According to r²SCAN+U shifted to the HSE06 gap, Ca2UMoO6 (R3) has a zero-frequency electronic refractive index of 2.18, an electronic dielectric constant of 4.76, a n(589 nm) of 2.33, a long-wavelength Δn of 0.006, a birefringence Δn at 589 nm of 0.004 and a photon energy hν at the 1 per micron onset of direct absorption of 2.68 eV.